GGA-PBEsol gives GeC (germanium carbide) (R-3m) (+2.4% biaxial strain in the (0001) plane) a shear modulus (Hill average) of 124.8 GPa, a Young's modulus (Hill average) of 285.3 GPa, an elastic constant C11 of 320.1 GPa, an elastic constant C12 of 38.55 GPa and an elastic constant C13 of 24.91 GPa.
LDA gives normal spinel magnesium indium sulfide (remark: doubtful) a hole mass (harmonic mean over directions) of 0.704 m_e.